DFT results

TeSeO$_{4}$ (#2) | r2SCAN+D3(BJ) (remark: doubtful: it includes the strain energy of another functional's geometry) | energy relative to the ordered Pmmn structure: -32.69 meV atom⁻¹
MoNbS$_{4}$ (#38) | r2SCAN+D3(BJ) (remark: doubtful) | energy relative to the ordered Pmmn structure: 7.259 meV atom⁻¹